We ran r2SCAN on monoclinic PtTiSe4 (space group No. 11) (remark: doubtful: the gap is so narrow that the bands may be crossed or inverted) and found that its calculated min. direct gap is 0.266 eV.
We ran PBE on monoclinic Cu2GeO2 (space group No. 15) (remark: doubtful) and found that its directional harmonic mean hole mass ⟨1/m_h*⟩⁻¹ is 1.452 m₀.
We ran PBEsol on Y3Sc3InN7 (space group R3m) (-0.75% biaxial strain in the (0001) plane) and found that its strain perpendicular to the (0001) plane is 0.401 %.
We ran PBEsol on cubic TiSnSr2O6 (space group No. 225) and found that its formation energy from the elements is -2.80 eV atom⁻¹.
When delta-titanium mononitride is calculated with LDA, the mean density of states in a window of roughly ±0.2 eV centred on E_F is 0.395 states/eV per atom, the mean Fermi speed is 7.418 10⁵ m/s, the Voigt–Reuss–Hill shear modulus is 211.9 GPa, the Young's modulus (Voigt–Reuss–Hill average) is 520.5 GPa, the C11 is 687.8 GPa and the C12 is 135.3 GPa. In the lab, it shows a shear modulus of 210 GPa (polycrystal, 298 K), a Young's modulus of 340 GPa, a C11 of 625 GPa (cubic) and a C12 of 165 GPa (cubic).
When trigonal InSc2N3 (space group No. 164) is calculated with PBE, the CBM effective mass is 0.53 m₀.
We ran r2SCAN on Sr2ZrNbO6 (space group P4/mmm) and found that its formation energy from the elements is -3.30 eV atom⁻¹.
We ran GLLB-SC on rhombohedral ordered Na0.5Li0.5NbO3 (space group No. 146) (-3.6% biaxial strain in (0001), no Poisson relaxation) and found that its calculated VBM–CBM gap is 5.72 eV.
When hexagonal W3NbS8 (space group No. 187) is calculated with LDA, the formation energy from the elements is -1.07 eV atom⁻¹.
We ran mBJ on CO2 (space group P6222) and found that its calculated min. direct gap is 7.979 eV.
When orthorhombic Sn3SiGe2 (space group No. 44) ((001) plane strained biaxially by +1%) is calculated with GFN1-xTB (tight binding), the strain energy E_s is 1.366 meV/atom and the mean in-plane stress σ_∥ (positive = tensile) is 0.666 GPa.
When δ-hafnium mononitride is calculated with LDA, the bulk modulus B is 310 GPa. As measured, HfN (Fm-3m) has a bulk modulus of 306 GPa (rock salt).
We ran WC on rhombohedral dichromium triselenide ((0001) plane strained biaxially by +2.4%) and found that its total magnetic moment per atom is 1.20 μB per atom.
We ran RPBE on hexagonal K4GeCS6 (space group No. 189) and found that its volume is 31.6 A^3/atom.
We ran WC on rhombohedral HgPbSSe (space group No. 160) and found that its CBM effective mass is 0.21 m₀.
When monoclinic Al6ZnSiN8 (space group No. 6) (+1.5% biaxial strain in (010), no Poisson relaxation) is calculated with PBE, the ⟨d_NN⟩ is 1.861 Å, the shortest bond length from Zn to its first coordination sphere is 2.061 Å and the maximum first-shell Zn–neighbour separation r_max is 2.103 Å.